GGA-PBEsol gives PdPtSn8 (#21) a mixing enthalpy with respect to Ccce PtSn4 and Ccce PdSn4 of 1.67 meV per atom.